## LaMnFeSn2 (space group I-4m2, tetragonal)
LAK results
remark: not the ground state
magnetic moment per atom: 1.34 Bohr magnetons per atom

## NiGeO3 (space group R3c, rhombohedral), same cell size and shape as NiSnO3
DFT (PBEsol) results
magnetic moment per atom: 0.40 Bohr magnetons per atom

## TiVS2Te2 (space group P-6m2, hexagonal), same cell size and shape as TiMoS2Te2
HLE17 results
magnetic moment per atom: 0.22 Bohr magnetons per atom

## NiPt2Fe (space group P4/mmm, tetragonal)
DFT (PBEsol) results
magnetic moment per atom: 1.17 Bohr magnetons per atom

## NiC2N2SeS (space group Cm, monoclinic)
r2SCANh results
magnetic moment per atom: 0.29 Bohr magnetons per atom

## YCrF6 (space group R-3), -4.5% biaxial strain in the (0001) plane, other dimensions held
r2SCAN+rVV10 results
magnetic moment per atom: 0.38 Bohr magnetons per atom

## rhombohedral ErOF
mTASK results
magnetic moment per atom: 1.00 Bohr magnetons per atom

## LaMnBiO6 (space group P312, trigonal)
PBEsol+SOC results
remark: not the ground state
magnetic moment per atom: 0.33 Bohr magnetons per atom

## WVS3Se (space group P3m1), +0.5% biaxial strain in the (0001) plane
HSE06+D3(BJ) results
magnetic moment per atom: 0.17 Bohr magnetons per atom

## GdScO3 (space group Pnma, orthorhombic), -3% uniaxial strain parallel to [001]
DFT (PBEsol) results
magnetic moment per atom: 1.40 Bohr magnetons per atom

## Mg2ZnY2Mn (space group I4mm, tetragonal)
hybrid DFT (HSE06) results
magnetic moment per atom: 0.67 Bohr magnetons per atom

## VRuAgAu (space group Pmmm)
DFT (LDA) results
magnetic moment per atom: 0.27 Bohr magnetons per atom

## MnSnO3 (space group R-3, rhombohedral), same cell size and shape as MgSnO3
DFT (r2SCAN) results
magnetic moment per atom: 1.00 Bohr magnetons per atom

## SrMn2Sb2 (space group P-3m1, trigonal), +2% (0001) biaxial strain, out-of-plane dimension fixed
r2SCAN+SOC results
remark: not the ground state
magnetic moment per atom: 1.82 Bohr magnetons per atom

## Cr2CoAl3 (space group P4/mmm, tetragonal)
r2SCAN+SOC results
remark: not the ground state
magnetic moment per atom: 1.06 Bohr magnetons per atom

## VAu3 (space group Pm-3m)
r2SCAN+rVV10 results
magnetic moment per atom: 0.89 Bohr magnetons per atom